Q: What does transition-state theory on HSE06-D3(BJ)//r2SCAN+rVV10 give for the reaction MoO2Br* + H2 → MoHO2* + HBr on amorphous Ta2O5 at 4.7 OH per nm² with surface O-MoO2Br* formed via O-H* + MoO2Br2 → O-MoO2Br* + HBr (1.27 nm² cell, gas at 10 Pa) (remark: not checked against measurements; one patch of a glass that a learned potential made; the adsorbed and transition states count from slightly different forms of the surface; the precursor's own reaction is doubtful; the slab has a lower form)?
A: The Arrhenius activation energy of the reaction from the adsorbed state (250 °C) is 1.51 eV and the log10 of the rate constant of the reaction from the adsorbed state in s⁻¹ (250 °C) is -4.6.

Task: estimate the transition-state theory on r2SCAN+rVV10 result for the reaction O-H* + InMe3 → O-InMe2* + CH4 (InMe3 = trimethylindium) at a full inhibitor layer of aniline (bound by aniline + OH* → C6H6N* + H2O; 4.5 per nm²) on amorphous Al2O3 surface with an OH density of 7.2 nm⁻² (1.11 nm² cell, gas at 10 Pa) (remark: not checked against measurements; one patch of a glass that a learned potential made; the slab has a lower form; with estimated vibrations).
Answer: Arrhenius activation energy of the reaction from the adsorbed state (250 °C) 1.35 eV, log10 of the prefactor of the reaction from the adsorbed state in s⁻¹ (250 °C) 9.1, log10 of the rate constant of the reaction from the adsorbed state in s⁻¹ (250 °C) -3.9, log10 of the reverse rate constant in s⁻¹ (250 °C) 3.2 and log10 of the reaction probability per collision (250 °C) -16.3

Task: estimate the transition-state theory on optB88-vdW//r2SCAN+rVV10 result for the reaction Ru(cymene)(chd·H)* + H2 → Ru(chd·H)(H2)* + cymene (with further changes of bonds) on amorphous SiO2 with 4.1 OH per nm², carrying the product of O-H* + Ru(cymene)(chd) → O-Ru(cymene)(chd·H)* (1.45 nm² cell, gas at 10 Pa) (remark: not checked against measurements; a lower path may exist; one patch of a glass that a learned potential made; the precursor's own reaction is doubtful; the saddle covers only part of the step; the slab has a lower form; with estimated vibrations).
Answer: Arrhenius activation energy of the reaction from the adsorbed state (250 °C) 1.36 eV, log10 of the rate constant of the reaction from the adsorbed state in s⁻¹ (250 °C) -1.4 and log10 of the reaction probability per collision (250 °C) -13.1

Q: What does transition-state theory on HSE06-D3(BJ)//r2SCAN+rVV10 give for the reaction CHO2* + H2O → HCOOH + OH* at a full inhibitor layer of HCOOH (bound by HCOOH + OH* → CHO2* + H2O; 6.7 per nm²) on amorphous HfO2 surface with an OH density of 6.7 nm⁻² (1.19 nm² cell, gas at 10 Pa) (remark: r2SCAN+rVV10 missed its lab check on layers' densities and losses; a higher saddle may lie on the way; an unconfirmed saddle; one patch of a glass that a learned potential made; with estimated vibrations)?
A: The Arrhenius activation energy of the reaction from the adsorbed state (250 °C) is 1.28 eV, the log10 of the rate constant of the reaction from the adsorbed state in s⁻¹ (250 °C) is 3.0, the log10 of the reverse rate constant in s⁻¹ (250 °C) is 7.4 and the log10 of the reaction probability per collision (250 °C) is -8.5.

Task: estimate the transition-state theory on rev-vdW-DF2//r2SCAN+rVV10 result for the reaction [C3H4F3S]* + Ru(tmm)(CO)3 → [C3H4F3S]Ru(tmm)(CO)2* + CO (Ru(tmm)(CO)3 = tricarbonyl(trimethylenemethane)ruthenium) at a full inhibitor layer of CF3C2H4SH (bound by CF3C2H4SH → C3H4SF3* + ½ H2; 5.6 per nm²) on bare TiN(100) slab (1.78 nm² cell, gas at 10 Pa) (remark: not checked against measurements; from a constrained structure, not a true saddle; with estimated vibrations).
Answer: Arrhenius activation energy of the reaction from the adsorbed state (250 °C) 8.39 eV, log10 of the rate constant of the reaction from the adsorbed state in s⁻¹ (250 °C) -69.5 and log10 of the reaction probability per collision (250 °C) -86.0

Task: estimate the transition-state theory on rev-vdW-DF2//r2SCAN+rVV10 result for the reaction Mo(C6H6)2 → Mo(C6H6)* + C6H6 on amorphous TiO2 with 4.1 OH per nm² (1.46 nm² cell, gas at 10 Pa) (remark: this method missed its lab check on sticking probabilities; a lower path may exist; a spin crossing wasn't calculated; an electron probably moves on adsorption; one patch of a glass that a learned potential made; the adsorbed molecule is an ion; the saddle covers only part of the step; the saddle may be that of another motion).
Answer: Arrhenius activation energy of the reaction from the adsorbed state (250 °C) 1.28 eV and log10 of the rate constant of the reaction from the adsorbed state in s⁻¹ (250 °C) 0.7

Task: estimate the transition-state theory on rev-vdW-DF2//r2SCAN+rVV10 result for the reaction [C2H3O2]* + HfCl4 → Cl* + [C2H3O2]HfCl3* at a full inhibitor layer of acetic acid (bound by AcOH → C2H3O2* + ½ H2; 5.2 per nm²) on bare TaN(100) (cubic, distorted) (1.54 nm² cell, gas at 10 Pa) (remark: not checked against measurements; its electronic state is in doubt; the ideal slab's distortion is peculiar to this cell; with estimated vibrations).
Answer: Arrhenius activation energy of the reaction from the adsorbed state (250 °C) 1.03 eV, log10 of the rate constant of the reaction from the adsorbed state in s⁻¹ (250 °C) 1.7 and log10 of the forward rate per site in s⁻¹, ignoring the reverse reaction (250 °C) -8.9

Task: estimate the transition-state theory on HSE06-D3(BJ)//r2SCAN+rVV10 result for the reaction Mo(NtBu)2(NMe2)* + H2 → MoH(NtBu)2* + HNMe2 on wurtzite CoO(0001) with 5.7 bridging OH per nm² (a model of cobalt's native oxide), carrying the product of O-H* + Mo(NtBu)2(NMe2)2 → O-Mo(NtBu)2(NMe2)* + HNMe2 (1.40 nm² cell, gas at 10 Pa) (remark: not checked against measurements; the reference surface relaxed to a lower form; with estimated vibrations).
Answer: Arrhenius activation energy of the reaction from the adsorbed state (250 °C) 1.14 eV, log10 of the rate constant of the reaction from the adsorbed state in s⁻¹ (250 °C) -0.8, log10 of the reverse rate constant in s⁻¹ (250 °C) -0.5, Arrhenius activation energy of desorption of the gaseous product (250 °C) 1.03 eV, log10 of the rate constant of desorption of the gaseous product in s⁻¹ (250 °C) 8.1 and log10 of the reaction probability per collision (250 °C) -13.2

Task: estimate the transition-state theory on rev-vdW-DF2//r2SCAN+rVV10 result for the reaction ZnEt2 → C4H9Zn* + H* (by C-H scission; ZnEt2 = diethylzinc) at a full inhibitor layer of butanethiol (bound by BuSH → C4H9S* + ½ H2; 5.9 per nm²) on Mo (110), bare (1.54 nm² cell, gas at 10 Pa) (remark: not checked against measurements; from a constrained structure, not a true saddle; the inhibitors move aside, over an unknown barrier; the top may be a constrained point on the way into the layer; with estimated vibrations).
Answer: Arrhenius activation energy of the reaction from the adsorbed state (250 °C) 2.24 eV, log10 of the rate constant of the reaction from the adsorbed state in s⁻¹ (250 °C) -8.9 and log10 of the reaction probability per collision (250 °C) -23.6

Q: What does transition-state theory on rev-vdW-DF2//r2SCAN+rVV10 give for the reaction Hf(MeCp)2Me2 → C14H19Hf* + H* (by C-H scission; Hf(MeCp)2Me2 = dimethylbis(methylcyclopentadienyl)hafnium) at a full inhibitor layer of butanethiol (bound by BuSH → C4H9S* + ½ H2; 6.1 per nm²), less one molecule per cell, on W (110), bare (1.48 nm² cell, gas at 10 Pa) (remark: not checked against measurements; the reference layer relaxed to a lower form; with estimated vibrations)?
A: The Arrhenius activation energy of the reaction from the adsorbed state (250 °C) is 2.18 eV, the log10 of the rate constant of the reaction from the adsorbed state in s⁻¹ (250 °C) is -9.6 and the log10 of the reaction probability per collision (250 °C) is -23.5.

Task: estimate the transition-state theory on r2SCAN+rVV10 result for the reaction Ru(EtCp)(NC4H4) → C11H12NRu* + H* (by C-H scission; Ru(EtCp)(NC4H4) = (ethylcyclopentadienyl)(pyrrolyl)ruthenium) at a full inhibitor layer of aniline (bound by aniline → C6H6N* + ½ H2; 5.4 per nm²), less one molecule per cell, on Cu (111), bare (1.48 nm² cell, gas at 10 Pa) (remark: not checked against measurements; the top may be a constrained point on the way into the layer; with estimated vibrations).
Answer: Arrhenius activation energy of the reaction from the adsorbed state (250 °C) 2.06 eV, log10 of the prefactor of the reaction from the adsorbed state in s⁻¹ (250 °C) 13.6, log10 of the rate constant of the reaction from the adsorbed state in s⁻¹ (250 °C) -6.2, log10 of the reverse rate constant in s⁻¹ (250 °C) 7.2 and log10 of the reaction probability per collision (250 °C) -19.5

Q: What does transition-state theory on optB88-vdW//r2SCAN+rVV10 give for the reaction Ru(EtCp)* + H2 → RuH(EtCp)* + H* (with that H on an atom that held the fragment) on amorphous MoO3 with 4.1 OH per nm² (a model of molybdenum's native oxide), carrying the product of O-H* + Ru(EtCp)2 → O-Ru(EtCp)* + EtCpH (1.46 nm² cell, gas at 10 Pa) (remark: not checked against measurements; from a constrained structure, not a true saddle; one patch of a glass that a learned potential made; the reference surface relaxed to a lower form; with estimated vibrations)?
A: The Arrhenius activation energy of the reaction from the adsorbed state (250 °C) is 0.87 eV, the log10 of the rate constant of the reaction from the adsorbed state in s⁻¹ (250 °C) is 2.6, the log10 of the reverse rate constant in s⁻¹ (250 °C) is 7.6 and the log10 of the forward rate per site in s⁻¹, ignoring the reverse reaction (250 °C) is -4.4.